Calculated properties

formula	space group	case	method	remark	ΔE_sub [eV]
AgCuF6	#148	Au substituting for Cu, 1 in 4	r2SCAN+rVV10	-	1.8
montebrasite (LiHAlPO5)	-	Sn substituting for P, 1 in 4	HSE	-	7.4
ZrTaSn2S8	#10	In substituting for Sn (site 2 of 2), 1 in 4	r2SCAN+D3(BJ)	-	0.1
KEuPdO3	#12	Hf substituting for Eu, 1 in 6	GGA-PBEsol	-	-1.7
AuSn2	C2/c	Bi substituting for Sn, 1 in 16	r2SCAN+D3(BJ)-ATM	-	0.2
CrPt9Ga2	#123	Ge substituting for Ga, 1 in 8	r²SCAN	-	0.8
W2VReS8	Pmm2	Br substituting for S (site 4 of 4), 1 in 16	MACE-MPA-0+D3(BJ) (machine-learned potential)	-	0.3
Pd3Ni4Ge4	#44	Al substituting for Ge (9-fold site), 1 in 12	PET-OMAD-S (machine-learned potential)	-	-0.6
Sn5Ge7	P-4m2	Ga substituting for Ge (site 4 of 4), 1 in 14	vdW-DF3-opt1	-	0.0
Ti2FePt	#123	Sc substituting for Ti, 1 in 16	r2SCAN+SOC	-	0.1
CsLiHgSe2	#67	In substituting for Hg, 1 in 6	PET-OMat-S (machine-learned potential)	-	0.1
tetradymite-type Sb2SeTe2	-	Pb substituting for Sb, 1 in 14	HSE06+D3(BJ)	doubtful: it includes the strain energy of another functional's geometry	-0.2